| crystal | theory | shortest distance across [Å] | interface dipole [eV] |
|---|---|---|---|
| Ca4Al6O13 (100)/Si (100) stack | r2SCAN+rVV10 | 1.67 | -2.96 |
| Sr2Nb5O9 (001)/SrHfO3 (010) stack | r2SCAN+rVV10 | 2.07 | -0.313 |
| Cd (10-10)/KTaO3 (110) stack | r2SCAN+rVV10 | 2.22 | 0.154 |
| Fm-3m Ag(111) on Fm-3m K2Se(111) | r2SCAN+rVV10 | 2.97 | 2.55 |
| Nb (110)/SrTiO3 (100) stack | r2SCAN+rVV10 | 2.15 | 0.626 |
| YbHg (111)/Na3Sb (0001) stack | r2SCAN+rVV10 | 3.04 | 1.46 |